First-principles data

When an O vacancy in the near-interface region of the SiO2/4H-SiC stack with polar interfaces, model 3 (4.4 Å into amorphous SiO2 from interface 2 (C face, (000-1), of 4H-SiC), site bonded to 2 Si) is calculated with TASK (remark: one site in one model; shallow levels aren't counted), the stable charge across the gap of 4H-SiC is 0.00 e.